Task: estimate the transition-state theory on HSE06-D3(BJ)//r2SCAN+rVV10 with a CCSD(T) cluster correction result for the etch step (*Si)2(*SiCl)SiCl + MeOH(g) → (*Si)2(*SiCl)Si(OCH3) + HCl(g) (MeOH replacing Cl) on Si(100)-(2×1), with one Cl on each dimer atom (1.18 nm² cell) (remark: r2SCAN+rVV10 missed its lab check on barriers).
Answer: log10 of the rate of crossing the barrier in s⁻¹ (from the gas at 1 Torr, per free site, 25 °C) -8.3, log10 of the rate of crossing the barrier in s⁻¹ (from the gas at 1 Torr, per free site, 250 °C) -4.3, log10 of the rate of crossing the barrier in s⁻¹ (from the gas at 1 Torr, per free site, 600 °C) -2.1, log10 of the rate constant of crossing the barrier in s⁻¹ (from the adsorbed state, 25 °C) -1.0 and log10 of the rate constant of crossing the barrier in s⁻¹ (from the adsorbed state, 250 °C) 3.8

Task: estimate the transition-state theory on r2SCAN+rVV10 result for the reaction O-SiH(NMe2)2* + H2O → O-SiH(NMe2)(OH)* + HNMe2 (co-reactant's ligand exchange; following O-H* + SiH(NMe2)3 → O-SiH(NMe2)2* + HNMe2; the grafted Si is bonded to one O of the surface) on α-cristobalite SiO2(101) with 4.9 single silanols per nm² (1.63 nm² cell) (remark: this method missed its lab check on barriers; a higher saddle may lie on the way).
Answer: log10 of the rate of crossing the barrier in s⁻¹ (from the gas at 1 Torr, per free site, 100 °C) -0.1, log10 of the rate of crossing the barrier in s⁻¹ (from the gas at 1 Torr, per free site, 200 °C) 0.1, log10 of the rate of crossing the barrier in s⁻¹ (from the gas at 1 Torr, per free site, 300 °C) 0.3, log10 of the rate of crossing the barrier in s⁻¹ (from the gas at 1 Torr, per free site, 400 °C) 0.4, log10 of the rate constant of crossing the barrier in s⁻¹ (from the adsorbed state, 100 °C) 1.4 and log10 of the rate constant of crossing the barrier in s⁻¹ (from the adsorbed state, 200 °C) 3.6